Computed values

At the MACE-MPA-0 (machine-learned potential) level, a sheet of Ge4TeS3 shows an energy of mixing from GeS and GeTe as such sheets of 25.93 meV/atom.